Simulation summary

According to r2SCAN, Ba₂Pd₃P (space group Pmm2) has a reflection dip wavelength λ_dip of 660 nm and a reflectance R(λ_dip) of 42 %.

According to r2SCAN, Hf2Ni3Al (space group P63/mmc) has a reflection dip wavelength λ_dip of 670 nm and a reflectance R(λ_dip) of 55 %.

At the r2SCAN level, Cr4InAlC2 (space group P-6m2) shows a reflection dip wavelength λ_dip of 450 nm and a reflectance R(λ_dip) of 43 %.

According to r2SCAN, ScRuRhSi (space group F-43m) has a reflection dip wavelength λ_dip of 480 nm and a reflectance R(λ_dip) of 37 %.

According to r2SCAN, Y₈AsP₃S₄ (space group R-3m) has a reflection dip wavelength λ_dip of 640 nm and a reflectance R(λ_dip) of 3 %.

According to r2SCAN, ordered Mn₂CoGe₀.₅Si₀.₅ (space group P-4m2) has a reflection dip wavelength λ_dip of 470 nm and a reflectance R(λ_dip) of 51 %.

At the r2SCAN level, Hf₂WZn (space group P4/mmm) shows a reflection dip wavelength λ_dip of 480 nm and a reflectance R(λ_dip) of 42 %.

According to r2SCAN, PtAlO2 (space group P63/mmc) has a reflection dip wavelength λ_dip of 560 nm and a reflectance R(λ_dip) of 28 %.

At the r2SCAN level, SrCo₂P₂N (space group I4/mmm) shows a reflection dip wavelength λ_dip of 520 nm and a reflectance R(λ_dip) of 27 %.

At the r2SCAN level, Hf₄Zn₃Al (space group Pmm2) shows a reflection dip wavelength λ_dip of 400 nm and a reflectance R(λ_dip) of 35 %.

According to r2SCAN, Ba₅Al₅P (space group P-6m2) has a reflection dip wavelength λ_dip of 520 nm and a reflectance R(λ_dip) of 46 %.

According to r2SCAN, MgPdPtAl (space group F-43m) has a reflection dip wavelength λ_dip of 430 nm and a reflectance R(λ_dip) of 31 %.

At the r2SCAN level, Sc4MgRh2Zn (space group R-3m) shows a reflection dip wavelength λ_dip of 530 nm and a reflectance R(λ_dip) of 36 %.

According to r2SCAN, Y₄CoIn₃ (space group P4/mmm) has a reflection dip wavelength λ_dip of 580 nm and a reflectance R(λ_dip) of 49 %.

At the r2SCAN level, tetragonal germanium arsenide shows a reflection dip wavelength λ_dip of 620 nm and a reflectance R(λ_dip) of 56 %.

At the r2SCAN level, LaAgZnIn (space group F-43m) shows a reflection dip wavelength λ_dip of 410 nm and a reflectance R(λ_dip) of 45 %.

According to r2SCAN, Ca₃Au₂Al₇ (space group R-3m) has a reflection dip wavelength λ_dip of 450 nm and a reflectance R(λ_dip) of 57 %.

At the r2SCAN level, Sr₂CoZnN (space group P4/mmm) shows a reflection dip wavelength λ_dip of 550 nm and a reflectance R(λ_dip) of 38 %.

At the r2SCAN level, CuAuGa (space group P4₂/mmc) shows a reflection dip wavelength λ_dip of 720 nm and a reflectance R(λ_dip) of 62 %.

According to r2SCAN, Y₃Ru₃Ga₈ (space group Immm) has a reflection dip wavelength λ_dip of 500 nm and a reflectance R(λ_dip) of 45 %.

At the r2SCAN+rVV10 level, carbon (space group P6₃/mmc) shows a reflection dip wavelength λ_dip of 460 nm and a reflectance R(λ_dip) of 23 %.

According to r2SCAN, Zr₂PdGa₈ (space group P4/mmm) has a reflection dip wavelength λ_dip of 530 nm and a reflectance R(λ_dip) of 56 %.

According to r2SCAN, Ba₂Pt₄Zn₃Ga (space group P-4m2) has a reflection dip wavelength λ_dip of 480 nm and a reflectance R(λ_dip) of 43 %.

At the r2SCAN level, Ba₂Sr₂Pt (space group P4/mmm) shows a reflection dip wavelength λ_dip of 450 nm and a reflectance R(λ_dip) of 24 %.

According to r2SCAN, TmPt₂Si (space group Pnma) has a reflection dip wavelength λ_dip of 720 nm and a reflectance R(λ_dip) of 45 %.

At the r2SCAN level, SrAgSn3 (space group Cmcm) shows a reflection dip wavelength λ_dip of 630 nm and a reflectance R(λ_dip) of 54 %.

According to r2SCAN, C15 TiCo₂ has a reflection dip wavelength λ_dip of 550 nm and a reflectance R(λ_dip) of 52 %.

At the r2SCAN level, Mg6ZnGa2 (space group Immm) shows a reflection dip wavelength λ_dip of 640 nm and a reflectance R(λ_dip) of 21 %.

According to r2SCAN, Mg₃Ag₃Ga₂ (space group P-62m) has a reflection dip wavelength λ_dip of 620 nm and a reflectance R(λ_dip) of 67 %.

According to r2SCAN, CaIr3Sn2 (space group P6/mmm) has a reflection dip wavelength λ_dip of 670 nm and a reflectance R(λ_dip) of 60 %.

At the r2SCAN level, Hf₄C₂PS (space group P-6m2) shows a reflection dip wavelength λ_dip of 490 nm and a reflectance R(λ_dip) of 36 %.

According to r2SCAN, Hf4Bi2SbAs (space group P-3m1) has a reflection dip wavelength λ_dip of 520 nm and a reflectance R(λ_dip) of 43 %.